Simulation summary

According to r2SCAN, interstitial H in amorphous In-Al-Zn oxide (In:Al:Zn = 3:1:2) (mean over O sites bonded to 3 In + 1 Al) (remark: a learned potential made the glass; not checked against measurements) has an E − ⟨E⟩ over O sites at q = +1 of 0.31 eV.

According to r2SCAN, an extra H atom placed interstitially in amorphous In-Ga-Sn-Zn oxide with In:Ga:Sn:Zn = 2:1:1:2 (averaged over all O with 1 Sn and 2 Zn nearest neighbours) (remark: a learned potential made the glass; not checked against measurements) has an E − ⟨E⟩ over O sites at q = +1 of -0.28 eV.

At the r2SCAN level, interstitial H in amorphous In-Hf-Zn-O with an In:Hf:Zn atomic ratio of 3:1:2 (averaged over all O with 2 In and 1 Hf nearest neighbours) (remark: a learned potential made the glass; not checked against measurements) shows an E − ⟨E⟩ over O sites at q = +1 of -0.12 eV.

According to r2SCAN, a-In-Ge-O (In:Ge = 5:1) containing an H_i defect (mean for oxygen sites bound to 4 In) (remark: a learned potential made the glass; not checked against measurements) has an E − ⟨E⟩ over O sites at q = +1 of 0.02 eV.